Calculated properties

- interstitial O near the interface of SiO2 on 4H-SiC(1-100), 0.0 Å into the 4H-SiC from interface 2, bonded to 2 Si at charge +1, bonded to 2 Si at charge -2: HISS (remark: one site in one model; one charge is only metastable; its rebonding leaves an atom further out short of a bond; the defect moves or rebonds away from this site; its depth differs with its charge; the same calculation in HSE06 missed its lab check) transition level above valence band of 4H-SiC (0/-1) 3.95 eV